Calculations on CuMgSe$_{2}$ in P3m1 with DFT (r2SCAN) yield a calculated bandgap energy of 0.00 eV. Calculations on CrCo$_{2}$Pd$_{6}$ in Fmmm with DFT (r2SCAN) yield an electric field gradient V$_{zz}$ at Cr of 0.48 ×10²¹ V/m², a Cr-site field-gradient asymmetry parameter of 0.02, a Cr NQCC (absolute value) of 1.73 MHz, a highest nuclear quadrupole resonance frequency of chromium of 0.867 MHz, an electric field gradient V$_{zz}$ at Co of -3.72 ×10²¹ V/m² and a Co-site field-gradient asymmetry parameter of 0.41. Calculations on Cu3Au6Zn2 in P-1 with DFT (r2SCAN) yield a DOS at E$_{F}$ with SOC of 0.28 per eV per atom. With r2SCAN+rVV10, we obtain for Fr2Cu2VTe4 in C222 an absolute local spin moment on V including SOC of 1.45 Bohr magnetons and a total spin magnetization with SOC of 1.02 μB per formula unit. Calculations on PbBi$_{6}$PtI$_{12}$ in R$\bar{3}$ with r2SCAN+rVV10 yield a hole effective mass m$_{h}$* in the (001) plane of 0.44 m0 and a c-axis hole effective mass of 1.9 m0. Calculations on Na$_{2}$MnFeO$_{4}$ in P2/m with r2SCAN+U yield a CBM effective mass of 1.30 m0. With DFT (r2SCAN), we obtain for Sr$_{9}$In$_{3}$O$_{2}$ in P$\bar{3}$m1 an electric field gradient V$_{zz}$ at O of -0.01 ×10²¹ V/m². With DFT (r2SCAN), we obtain for Mg$_{3}$Rh$_{3}$Ga$_{2}$B in P$\bar{6}$2m a nearest-neighbour Rh–B distance of 2.27 Å, a nearest-neighbour Mg–B distance of 2.53 Å and a nearest-neighbour Rh–Ga distance of 2.64 Å.